DFT results

[DFT-PBE] Pb₂Ge₅Si₅ (space group P3m1), +1.6% biaxial strain in the (0001) plane, other dimensions held: DOS within ~0.4 eV of EF = 0.102 states/eV per atom
[DFT-PBEsol] TiMo3C4 (space group C2/m), +1% biaxial strain in the (001) plane: DOS within ~0.2 eV of EF = 0.434 states/eV per atom, E(ε) − E(0) = 4.105 meV atom⁻¹, ⟨σ∥⟩ (tension positive) = 6.828 GPa